Calculated properties

compound	system	theory	remark	Wiberg index of the scissile Zr–O bond to the leaving group	IAO-derived charge of the zirconium center [e]	IAO atomic charge on the departing O atom [e]
fourth transition state (TS4) of HF attack on the Zr-O bond of the ZrO2 model cluster Zr(OH)3-OZr(OH)3 in water	6 further explicit waters, etchant at 1 mol/L, a path on which the metal first binds the new group; at this point: Zr-O breaks	ωB97M-V/SMD//B3LYP-D4	the vibrations don't confirm a saddle	0.04	1.82	-0.72